Computed values

| Formula | Space group | Theory | Remark | Mixing enthalpy with respect to P4/nmm CaInN and P4/nmm ZnInN [meV/atom] |
|---|---|---|---|---|
| CaZn3In4N4 | I4mm | GGA-PBEsol | doubtful: the cell and its end members may not have kept one structure | 106.5 |